Calculated properties

We ran DSH on the neutral Sn vacancy (V_{Sn}) in Sn2CdMg3O8 (space group No. 12) (28 atoms per supercell) (remark: doubtful) and found that its calculated largest gap near EF is 2.201 eV. We ran TPSS on Pb replacing La (Pb_{La}) (site 2 of 2) in alpha-W2La2O9 (1-in-4 replacement) and found that its calculated largest gap near EF is 2.268 eV and its calculated E_LUMO − E_HOMO is 0.000 eV. When Ru substituting for Be in wurtzite BeO (space group P63mc) (25% Ru) is calculated with DD-r²SCANH (remark: doubtful), the calculated largest gap near EF is 3.006 eV. In experiments on undoped BeO (P63mc), the band gap is 10.59 eV (ground-state structure, not zinc-blende). When As replacing Se (As_{Se}) (site 1 of 3) in Cd7Se3Te4 (space group No. 160) (1-in-9 replacement) is calculated with HSE06 (remark: doubtful: a missing or small moment may come from starting with too little spin, or none), the calculated largest gap near EF is 0.987 eV, the calculated E_LUMO − E_HOMO is 0.000 eV, the net magnetic moment of the simulation cell (spin only) is 0.000 μB and the largest local spin magnetic moment μ_spin is 0.034 μB. When GaIn3Sc2N6 (space group No. 8) is calculated with DD-RSH-CAM, the calculated largest gap near EF is 2.209 eV and the calculated E_LUMO − E_HOMO is 2.209 eV. We ran HSE06 on the neutral C vacancy (V_{C}) (site 3 of 3) in GeSi2C3 (space group No. 8) (54 atoms per supercell) and found that its calculated largest gap near EF is 0.504 eV and its calculated E_LUMO − E_HOMO is 0.504 eV. When Na replacing In (Na_{In}) in chalcopyrite silver indium selenide (space group No. 122) (1-in-8 replacement) is calculated with r2SCAN, the calculated largest gap near EF is 0.563 eV and the calculated E_LUMO − E_HOMO is 0.000 eV. When undoped AgInSe2 (chalcopyrite, I-42d) is measured, the band gap is 1.24 eV (direct). When Si substituting for Ga (site 3 of 4) in InGa4P4As (space group Cm) (1 in 12) is calculated with SOGGA11, the calculated largest gap near EF is 1.070 eV and the calculated E_LUMO − E_HOMO is 0.000 eV.